With r²SCAN+U, we obtain for CoBiO$_{3}$ in Pnma a quadrupole coupling size (Co) of 131 MHz and a highest NQR line (Co) of 28.0 MHz.

Calculations on Ra2InRuO6 in Fm-3m with r2SCAN yield a quadrupole coupling size (O) of 6.52 MHz and a highest NQR line (O) of 1.96 MHz.

With r²SCAN+rVV10, we obtain for ZrPdTe$_{3}$ in P2$_{1}$/m a quadrupole coupling size (Zr) of 5.74 MHz and a highest NQR line (Zr) of 1.63 MHz.

Calculations on Ba$_{2}$VO$_{9}$P$_{2}$ in C2/c with r²SCAN+U yield a quadrupole coupling size (V) of 9.33 MHz, a highest NQR line (V) of 1.98 MHz, a field gradient Vzz (P) of -2.11 ×10²¹ V/m² and a field gradient's asymmetry (P) of 0.89.

Calculations on MnNaF$_{4}$ in P2$_{1}$/c with r²SCAN+U yield a quadrupole coupling size (Mn) of 18.5 MHz and a highest NQR line (Mn) of 5.40 MHz.

With r2SCAN, we obtain for ZnZr in Pnma a quadrupole coupling size (Zn) of 13.0 MHz and a highest NQR line (Zn) of 3.86 MHz.

With r2SCAN, we obtain for Ta$_{2}$AcTlO$_{7}$ in P4/mmm a quadrupole coupling size (Ta) of 178 MHz and a highest NQR line (Ta) of 38.2 MHz.

Calculations on RuMoV$_{2}$ in P4/mmm with r2SCAN yield a quadrupole coupling size (Mo) of 2.75 MHz, a highest NQR line (Mo) of 0.825 MHz, a field gradient Vzz (Ru) of 6.28 ×10²¹ V/m², a field gradient's asymmetry (Ru) of 0.00, a quadrupole coupling size (Ru) of 69.8 MHz and a highest NQR line (Ru) of 20.9 MHz.